At the DFT-r2SCAN level, monoclinic Ba1 Ca1 Se4 Ti1 (space group P2_1/m, monoclinic) shows a ΔH_f of -1.88 eV/atom.

According to LAK, tetragonal Al1 In1 Mg1 Se4 (space group I-4, tetragonal) (remark: doubtful: it includes the strain energy of another functional's geometry) has a ΔH_f of -1.04 eV/atom.

According to DFT-r2SCAN, rhombohedral F6 Mo1 Sr1 (space group R-3m, rhombohedral) has a ΔH_f of -3.27 eV/atom.

According to r²SCAN+D3(BJ), C6H4Br2O2S (space group Pc) has a ΔH_f of -0.19 eV/atom.

According to DFT-PBEsol, hexagonal Cu3 Ru2 Y1 (space group P6/mmm, hexagonal) has a ΔH_f of 0.03 eV/atom.

According to DFT-r2SCAN, orthorhombic Al1 Co3 Cu2 (space group Amm2, orthorhombic) (remark: doubtful: it includes the strain energy of another functional's geometry) has a ΔH_f of -0.05 eV/atom.

At the vdW-DF-cx level, rhombohedral In2 N4 Sc1 Y1 (space group R3m, rhombohedral) (remark: doubtful: it includes the strain energy of another functional's geometry) shows a ΔH_f of -1.17 eV/atom.

At the DFT-PBEsol level, tetragonal Fe4 Ge1 Hf5 (space group P4/mmm, tetragonal) shows a ΔH_f of -0.36 eV/atom.